Calculated properties

Ag₆ClGdO₈ (space group Fm-3m, cubic)
functional: r²SCAN
cell volume per atom: 15.3 Å^3/atom

Ag₃MnO₄ (space group C2/m, monoclinic)
functional: r2SCAN+U
net magnetic moment μ: 0.28 Bohr magnetons per atom

VCrCoSi (space group F-43m)
functional: r²SCAN
net magnetic moment μ: 0.00 Bohr magnetons per atom

F₂OSeTb₂ (space group P6₃/m, hexagonal)
functional: r2SCAN shifted to the HSE06 gap
refractive index perpendicular to the c axis at 589 nm: 2.15
c-axis refractive index at 589 nm: 2.27

ordered CaMg₀.₅Zn₄.₅ (space group R-3m, rhombohedral)
functional: r²SCAN
NN Zn–Zn separation: 2.59 Å
NN Ca–Zn separation: 3.09 Å
NN Mg–Zn separation: 3.09 Å

La2CuSb4 (space group P-4m2)
functional: r2SCAN+rVV10
electron occupation of the 5s subshell per antimony atom: 1.6
normalized first moment of the occupied Sb 5s projected density of states about EF: -9.02 eV
electron occupation of the 5p subshell per antimony atom: 3.5
normalized first moment of the occupied Sb 5p projected density of states about EF: -2.32 eV

BaI₆Sr₂ (space group C2/m, monoclinic)
functional: r2SCAN+rVV10
formation energy per atom: -1.95 eV atom⁻¹

NiPd₄Zn₃ (space group P4/mmm, tetragonal)
functional: r²SCAN
cell volume per atom: 13.6 Å^3/atom